[DFT (r2SCAN)] hexagonal SmHS in P6̄m2, #187: quadrupole coupling size (S) = 2.29 MHz, highest NQR line (S) = 1.14 MHz
[r2SCAN+rVV10] rhombohedral Ga₃Bi₂ in R3̄c, #167: quadrupole coupling size (Bi) = 253 MHz, highest NQR line (Bi) = 42.2 MHz